First-principles data

- RaGeAs2 (space group I-42d), temperature: 300: r2SCAN+rVV10 lattice thermal conductivity along the c axis at 300 K (BTE, r2SCAN) 0.69 W/(m K)
- NOF3 (space group Cc), (31-2) surface: r2SCAN+rVV10 surface energy σ 0.1 J/m²
- Ta2V4O9 (space group P-3c1): r2SCAN+U elastic shear modulus 69 GPa, tensile modulus 184 GPa
- γ-WO3, spin-unpolarized: r²SCAN mass density 7.23 g/cc, cohesive energy (E_coh) 6.44 eV atom⁻¹; vs measured: WO3 (P21/c): density = 7.29 g/cm³ (298 K), cohesive energy = 2439.8 kJ/mol (standard enthalpy of atomisation at 298 K)
- CaZrO3 (space group R-3c, #167): r2SCAN+rVV10 computed bandgap 4.5 eV
- trirutile ZnSb2O6, (110)-oriented surface: r²SCAN surface energy σ 1.2 J/m²
- Cs2Tl8Al10HfGe9O40 (space group P1, #1): HSE06, of the electrons alone, at long wavelengths birefringence magnitude 0.012, refractive index n 1.727
- GeOsS (space group Pmn21, #31): r2SCAN+rVV10 mass density 10.26 g/cc, energy relative to competing phases -25 meV atom⁻¹, cohesive energy (E_coh) 5.57 eV atom⁻¹